compound; symmetry; case; functional; density of states within about 0.4 eV of the Fermi level [states/eV per atom]
Y8Sb3PTe4; R-3m; neutral Sb-on-Y antisite (next to 3 Sb and 3 Te), 32-atom cell; DFT-PBEsol; 0.398